Computed values

compound	symmetry	system	method	remark	ionization potential [eV]	expt.
BAl2As2Sb (1 0 0)	Imm2, #44	7.8 Å film	HSE06@PBE	-	5.60	-
InN (indium nitride)	F-43m, #216	(1 1 0)-oriented surface, 7.0 Å film	PBE	-	5.14	-
AlGa2SbAs2 (1 0 0)	I-4m2, #119	8.2 Å film	PBE	-	4.76	-
Ga3PAs2 (0 1 0)	Imm2, #44	11.8 Å film	PBE+D3	-	4.99	-
ordered Sn0.2Ge0.8Se0.4Te0.6 (0 1 0)	Cm, #8	4.1 Å film	PBEsol	-	4.62	-
InGa2Se3 (indium gallium selenide)	-	two-dimensional (2D) nanosheet	PBEsol	-	5.61	-
α-cristobalite germanium dioxide (0 0 1)	P4_12_12, #92	5.5 Å film	HSE03	-	9.22	-
HfGeTe4 (1 1 0)	Cmc2_1, #36	3.8 Å film	HSE06@PBE	-	5.37	-
Ta2O5 (tantalum pentoxide)	Cmmm, #65	(0 1 0)-oriented surface, 19.7 Å film	WC	-	5.67	-
ordered ZnS0.4Se0.2Te0.4 (0 1 0)	Imm2, #44	4.1 Å film	PBE	-	5.13	-
NaBiS2	Fdd2	(100) surface, 9.9 Å film	r2SCAN	-	4.88	-
SiC	P-6m2	sheet, 2 layers	rev-vdW-DF2	doubtful	5.36	SiC (cubic, F-43m): ionisation energy 7 eV (photoemission threshold)